Computed values

According to r2SCAN+rVV10, from the Fermi surface, tetragonal Sn$_4$Se$_4$Br [I4/m] has a directionally averaged Drude plasma energy of 3.02 eV.
According to Eliashberg theory (on r2SCAN's linear response, with PBEsol's spin-orbit correction), Ta3Be2 [P4/mbm] has a Sommerfeld constant from r2SCAN with any spin-orbit coupling correction included of 13.26 mJ/(mol K²), a r2SCAN superconducting critical temperature from the anisotropic Eliashberg equations with any spin–orbit coupling (SOC) correction applied of 2.6 K, an electron-phonon coupling strength of 0.60, a superconducting critical temperature T$_c$ from the isotropic Eliashberg equations of 2.5 K, a superconducting gap variation across the Fermi surface (r2SCAN, SOC-corrected where applicable) of 38 % and a clean-limit λ$_L$ (r2SCAN, SOC-corrected where applicable) of 54 nm. Measurements on Ta3Be2 (P4/mbm) find a superconducting temperature of 1 K (tetragonal).
At the r2SCANh, of the electrons alone, at long wavelengths level, Cs2W(O2)4 [P21/c] shows a birefringence δ of 0.016 and a refractive index of 1.612.
According to Boltzmann equation in r2SCAN, chalcopyrite silver thioaluminate (temperature: 300) has an average lattice thermal conductivity at 300 K from the Boltzmann transport equation with r2SCAN of 1.13 W/m-K, a κ$_{lat}$ along the lowest-conductivity axis (T = 300 K, BTE, r²SCAN) of 1.08 W/m-K, a r2SCAN Boltzmann-transport lattice thermal conductivity anisotropy (highest/lowest direction) at 300 K of 1.06, a mean ratio of phonon line width to phonon frequency at 300 K (DFT-BTE, r2SCAN) of 4.21 % and an off-diagonal fraction κ$_{OD}$/κ$_L$ at 300 K (BTE, r2SCAN) of 15.23 %.
At the vdW-DF3-opt2 level, hexagonal TaS$_2$ (tantalum disulphide) [P6$_3$mc] shows a ρ of 7.13 g/cm³, an energy above the convex hull of competing phases of -5 meV/atom and a DOS at E$_F$ of 0.79 per eV per atom. Measurements on TaS2 (hexagonal) find a density of 6.86 g/cm³ (298 K).
According to Boltzmann equation in r2SCAN, with Ag's mass set to 65.4, AgZn2GaS4 [I-42m] (temperature: 300, mass of: Ag, mass: 65.4) has an average lattice thermal conductivity at 300 K (BTE, r2SCAN) with the atomic mass of one element changed of 6.76 W/m-K, a maximum directional κ$_L$ at 300 K from the r2SCAN phonon Boltzmann transport equation with one element's mass modified of 7.02 W/m-K, a κ$_{lat}$ along the lowest-conductivity axis (T = 300 K, BTE, r²SCAN, mass of one atomic species changed) of 6.26 W/m-K, a κ$_L$,max/κ$_L$,min at 300 K (r²SCAN, BTE, mass of one element modified) of 1.12, a direction-averaged κ$_L$ at 300 K without isotope scattering (r2SCAN phonon BTE, modified atomic mass for one element) of 6.84 W/m-K and a mean relative phonon linewidth at 300 K (BTE, r2SCAN, one element's mass changed) of 2.40 %.
At the r2SCAN level, Sc2GaTe [Cmcm] shows a volume of 22.6 Å^3/atom.
At the HSE06 with independent particles, at long wavelengths level, cubic HgCr$_2$O$_4$ (mercury chromite) [Fd-3m] shows a long-wavelength birefringence in the independent-particle approximation with HSE06 bands of 0.000 and a n(0) (HSE06, IPA) of 2.16.